Calculated properties

MoSiC2 in P-4m2, Si_Mo⁰ center, supercell size: 32 atoms
functional: DFT (LDA)
density of states within about 0.4 eV of the Fermi level: 0.617 states/eV per atom

Nb2Co8NiAl in P3m1, Au_Co center (site 4 of 4), 1 of 24 replaced
functional: DFT-PBEsol
density of states within about 0.4 eV of the Fermi level: 1.312 states/eV per atom
spin polarisation near the Fermi level: -17.30 %
net spin moment of the cell: 14.11 μB
largest spin moment on one atom: 1.398 μB

Hf8C5N3 in R-3m, V_N⁰ center, supercell size: 32 atoms
functional: DFT (r2SCAN)
density of states within about 0.4 eV of the Fermi level: 0.207 states/eV per atom

CoAgAl3 in P3m1
functional: DFT-PBEsol
density of states within about 0.4 eV of the Fermi level: 0.314 states/eV per atom

TaW3Mo in Fmm2
functional: WC
density of states within about 0.4 eV of the Fermi level: 0.476 states/eV per atom

Hf2Ni9Al in P4/mmm, Au_Ni center (site 3 of 4), 1 of 36 replaced
functional: DFT (r2SCAN)
density of states within about 0.4 eV of the Fermi level: 0.556 states/eV per atom

Ba2PtZn3Ga4 in P-4m2
functional: DFT-PBEsol
density of states within about 0.4 eV of the Fermi level: 0.488 states/eV per atom

Ti2AgCu3 in P3m1, Pd_Ag center, 1 of 9 replaced
functional: DFT-PBEsol
density of states within about 0.4 eV of the Fermi level: 0.760 states/eV per atom

Ni2B in I4/mcm, Na substituting for Ni, 1 in 16
functional: OFR2
density of states within about 0.4 eV of the Fermi level: 0.607 states/eV per atom

YPd6Cu6 in C2/m
functional: r²SCAN+SOC
density of states within about 0.4 eV of the Fermi level: 0.311 states/eV per atom

RuRh2Al3 in P4/mmm, Zn_Al center (8-fold site), 1 of 12 replaced
functional: DFT (r2SCAN)
density of states within about 0.4 eV of the Fermi level: 0.316 states/eV per atom

Zn4CdIn3Ga4 in I4mm
functional: DFT-PBEsol
density of states within about 0.4 eV of the Fermi level: 0.403 states/eV per atom

Zr3PdZn8 in Cm, V_Zr⁰ center (next to 3 Pd, 12 Zn and 1 Zr), supercell size: 36 atoms
functional: BEEF-vdW
density of states within about 0.4 eV of the Fermi level: 0.620 states/eV per atom

Sr2CaAu in Cmcm
functional: WC
density of states within about 0.4 eV of the Fermi level: 0.957 states/eV per atom

TaW3S5Se3 in Cm
functional: r²SCAN+D3(BJ)
density of states within about 0.4 eV of the Fermi level: 0.247 states/eV per atom

Mn4N in Pm-3m
functional: DFT (LDA)
density of states within about 0.4 eV of the Fermi level: 1.041 states/eV per atom
spin polarisation near the Fermi level: 35.63 %
largest spin moment on one atom: 2.411 μB
measured: ordered moment 3.8 μB (for Mn, 1a site)